Computed values

dipolar dissociation (DD) channel e⁻ + ZrClI → Cl⁻ + [ZrI]⁺ + e⁻ (gas phase)
functional: ωB97M-V//ωB97X-D3(BJ)
remark: not checked against measurements
0 K thermochemical threshold energy: 8.20 eV

reaction TaH2Cl3(g) + e⁻ → TaHCl3⁻(g) + H(g)
functional: PBE0-D3(BJ)//ωB97X-D3(BJ)
remark: not checked against measurements
0 K thermochemical threshold energy: 0.86 eV

the gas-phase dissociative ionization e⁻ + ReO3Me → ReO3 + CH3⁺ + 2 e⁻
functional: B2GP-PLYP-D3(BJ)//ωB97X-D3(BJ)
remark: not checked against measurements
0 K thermochemical threshold energy: 13.32 eV

gas-phase dissociative electron attachment e⁻ + GeMe2(CF3) → GeMe(CF3)⁻ + CH3
functional: ωB97M-V//ωB97X-D3(BJ)
remark: not checked against measurements
0 K thermochemical threshold energy: 0.66 eV

gas-phase ion-pair formation e⁻ + InMe2F → InMe2⁺ + F⁻ + e⁻
functional: r2SCAN-D4//ωB97X-D3(BJ)
remark: not checked against measurements
0 K thermochemical threshold energy: 7.78 eV

dipolar dissociation (DD) channel e⁻ + SiClI2 → I⁻ + [SiClI]⁺ + e⁻ (gas phase)
functional: CCSD(T)//ωB97X-D3(BJ)
remark: not checked against measurements
0 K thermochemical threshold energy: 7.54 eV

gas-phase dissociative electron attachment e⁻ + PH2(tBu) → PH(tBu) + H⁻
functional: r2SCAN-D4//ωB97X-D3(BJ)
remark: not checked against measurements
0 K thermochemical threshold energy: 2.63 eV

reaction SnH3(g) + e⁻ → SnH2⁻(g) + H(g)
functional: ωB97M-V//ωB97X-D3(BJ)
remark: not checked against measurements
0 K thermochemical threshold energy: 0.90 eV

reaction SnCl(OH)(g) + e⁻ → SnCl⁺(g) + OH(g) + 2e⁻
functional: PBE0-D3(BJ)//ωB97X-D3(BJ)
remark: not checked against measurements
0 K thermochemical threshold energy: 11.07 eV

the gas-phase dissociative electron attachment e⁻ + CuClBr → CuBr⁻ + Cl
functional: B2GP-PLYP-D3(BJ)//ωB97X-D3(BJ)
remark: not checked against measurements; the double hybrid and the other functionals disagree
0 K thermochemical threshold energy: 0.44 eV

appearance of H⁺ from gaseous CoH2F under electron impact (co-products: CoHF + 2 e⁻)
functional: PBE0-D3(BJ)//ωB97X-D3(BJ)
remark: not checked against measurements; a ground state's spin is unsure; a species has a lower, rearranged form
0 K thermochemical threshold energy: 14.06 eV

gas-phase dissociative ionization e⁻ + ZnMeBr → ZnBr + CH3⁺ + 2 e⁻
functional: CCSD(T)//ωB97X-D3(BJ)
remark: not checked against measurements
0 K thermochemical threshold energy: 13.05 eV

reaction TaO2(OH)(g) + e⁻ → TaO2⁺(g) + OH(g) + 2e⁻
functional: r2SCAN-D4//ωB97X-D3(BJ)
remark: not checked against measurements
0 K thermochemical threshold energy: 13.59 eV

appearance of Br⁺ from gaseous PBr3 under electron impact (co-products: PBr2 + 2 e⁻)
functional: PBE0-D3(BJ)//ωB97X-D3(BJ)
remark: not checked against measurements
0 K thermochemical threshold energy: 14.32 eV

gas-phase dissociative electron attachment e⁻ + ZrCl(NMe2)2 → Zr(NMe2)2⁻ + Cl
functional: r2SCAN-D4//ωB97X-D3(BJ)
remark: not checked against measurements
0 K thermochemical threshold energy: 5.18 eV

gas-phase dissociative electron attachment e⁻ + SiMe3Cl → SiMe2Cl⁻ + CH3
functional: B2GP-PLYP-D3(BJ)//ωB97X-D3(BJ)
remark: not checked against measurements
0 K thermochemical threshold energy: 2.43 eV